- C₉H₈O₂S (P2₁, #4): r2SCAN+rVV10 nearest neighbours (C–H) 1.07 Å, nearest neighbours (C–C) 1.21 Å, nearest neighbours (O–S) 1.45 Å